Computed values

MACE-MPA-0 (machine-learned potential) run on Ag-In-Sn compound Ag₂In₂Sn (space group P4/mbm) finished: bulk modulus K = 48 GPa
HSE06 run on Cu6InO8 (space group Fm-3m) finished: bulk modulus K = 147 GPa
rVV10 run on Ta3WSe8 (space group Cm) finished: bulk modulus K = 48 GPa
PBEsol run on Fe-Pd-Ni compound Fe₄Pd₄Ni₅ (space group I4/m) finished: bulk modulus K = 204 GPa